Computed values

WC predicts that ordered CdS0.2Se0.8 [No. 82] (remark: doubtful: it includes the strain energy of another functional's geometry) has an energy of formation of -0.57 eV/atom. rev-vdW-DF2 gives SrRh3Ga2 [No. 191] (remark: doubtful) a density of states within about 0.2 eV of the Fermi level of 0.588 states/eV per atom. PBEsol gives TaRe3 [No. 129] a density of states within about 0.2 eV of the Fermi level of 0.728 states/eV per atom, a shear modulus (Hill average) of 143.2 GPa, a Young's modulus (Hill average) of 376.2 GPa, an elastic constant C11 of 488.7 GPa, an elastic constant C12 of 260.8 GPa and an elastic constant C13 of 263.3 GPa. PBEsol gives ordered ZnTe0.5Se0.5 [No. 8] a bulk modulus of 37 GPa. r2SCAN predicts that CsCl-type CoGa has an energy of formation of -0.18 eV/atom. Experiment gives CoGa (Pm-3m) a formation enthalpy of -71 kJ/mol, or -0.37 eV/atom (B2). HSE06+D3(BJ) predicts that Zr2IClBr4 [Pm] has an energy of formation of -1.74 eV/atom. Stillinger-Weber (force field) predicts that ordered Cd0.75Hg0.25Te [No. 160] (at a pressure of 2 GPa) has a volume of 32.5 Å³/atom. PET-OMAD-S (machine-learned potential) predicts that Cd4SnS3Se2 [No. 44] has an energy of formation of -0.50 eV/atom. HISS gives RuIn3 [No. 136] ([110] axis strained by +2.4%, remaining dimensions unchanged) a theoretical smallest direct gap of 1.119 eV, an energy relative to the unstrained cell of 7.347 meV/atom and a uniaxial stress, positive in tension of 4.343 GPa. LDA predicts that ScPSe [No. 139] (remark: doubtful: the k-mesh, or the interpolation on it, may be too coarse) has a density of states within about 0.2 eV of the Fermi level of 0.132 states/eV per atom. r2SCAN+SOC predicts that Sc3Pt2In [No. 123] has an energy of formation of -1.05 eV/atom. HSE03 predicts that zinc hexafluorosilicate [No. 148] has a theoretical smallest direct gap of 8.268 eV.